compound  symmetry  case  method  calculated energy gap [eV]  experimental value
tetragonal CsAuBr3 perovskite  I4/mmm  -1.6% biaxial strain in the (001) plane  HSE06@PBE  0.86  unstrained CsAuBr3 (distorted perovskite, I4/mmm): optical gap 1.6 eV (optical reflectivity)